Computed values

| compound | space group | functional | result |
|---|---|---|---|
| F7 La1 Rh1 | P2$_1$/c, No. 14 | r²SCAN | hole effective mass along [010] 8.1 m_0; hole effective mass at 14° from the normal to the ab plane 40 m_0 |
| As2 Na1 O7 Sc1 | C2, No. 5 | r²SCAN | hole effective mass along [010] 3.2 m_0; hole mass 10° off [10$\bar{1}$] 4.5 m_0; hole effective mass at 21° from the normal to the ab plane 6.2 m_0 |
| F1 K1 O2 Te1 | P2$_1$/c, No. 14 | r²SCAN | hole mass 2° off the bc-plane normal 16 m_0; hole effective mass along [010] 17 m_0; hole effective mass at 2 degrees from the crystallographic c direction 31 m_0 |
| Al2 B28 Mg1 | Cm, No. 8 | r²SCAN | hole effective mass along [010] 0.58 m_0; hole effective mass at 19° from the normal to the ab plane 0.64 m_0; effective mass of holes at 19° to the a-axis 2.9 m_0 |
| H7 N2 O4 P1 Zn1 | P2$_1$/c, No. 14 | r2SCAN+rVV10 | hole mass along the a-axis 5.8 m_0; hole effective mass along [010] 36 m_0; m$_h$* (∥ c) 45 m_0 |
| C$_{14}$H$_{14}$FNO$_2$ | P$\bar{1}$, No. 2 | r2SCAN+rVV10 | hole mass 8° off [111] 5.3 m_0; hole mass 16° off [1$\bar{1}$$\bar{1}$] 7.0 m_0; effective mass of holes in the [01$\bar{1}$] direction 15 m_0 |
| Ag1 Co1 I1 O6 | C2, No. 5 | r²SCAN | hole effective mass at 8 degrees from the crystallographic c direction 3.7 m_0; hole effective mass along [010] 5.5 m_0; hole mass 8° off the bc-plane normal 9.6 m_0 |
| C$_{14}$H$_{11}$ClN$_2$O$_4$S | P2$_1$, No. 4 | r2SCAN+rVV10 | hole effective mass at 3° from the normal to the ab plane 5.2 m_0; hole effective mass along [010] 6.0 m_0; effective mass of holes at 3° to the a-axis 31 m_0 |
| Br1 Rh1 Se1 | C2/m, No. 12 | r2SCAN+rVV10 | hole mass 2° off [10$\bar{1}$] 0.83 m_0; hole effective mass along [010] 1.7 m_0; hole effective mass at 22° from the normal to the ab plane 2.3 m_0 |
| Hf2 Mn1 Na2 Te6 | C2/m, No. 12 | r2SCAN+rVV10 | hole mass along the a-axis 0.38 m_0; hole effective mass along [010] 0.46 m_0; out-of-plane hole effective mass (⊥ ab) 6.6 m_0 |
| F6 Rh1 Ru1 | R$\bar{3}$, No. 148 | r²SCAN | m$_h$* (ab plane) 6.0 m_0; m$_h$* (∥ c) 3.4 m_0 |
| Bi4 Mn2 Nb4 O23 Sr4 | C2/m, No. 12 | r2SCAN+U | effective mass of holes in the [101] direction 1.3 m_0; effective mass of holes in the [10$\bar{1}$] direction 2.9 m_0 |